Computed values

Y-Hg-In compound Y2Hg2In [P4/mbm, tetragonal], -3% biaxial strain in the (100) plane / PET-MAD-S 1.6 (machine-learned potential) / average volume per atom 25.2 Å³ per atom